DFT results

compound, case, functional, remark, result
I adatom on Ru(0001) already carrying 11.8 O atoms/nm², slab cell with a surface area of 1.02 nm², rev-vdW-DF2, -, q_ads (Bader) 0.02 e; adsorption-induced work function change -0.60 eV; highest adsorbate normal-mode frequency (harmonic approximation) 131 cm⁻¹
"SiH2Cl2 on Mo(110) precovered with 0.5 ML O in threefold hollow sites, (2×1) cell", "molecular adsorption, coverage 0.89 nm⁻²", r2SCAN+rVV10, "at best metastable, as a reacted form is lower in r2SCAN+rVV10", adsorbate net charge from Bader analysis 0.02 e; work function change upon adsorption -0.65 eV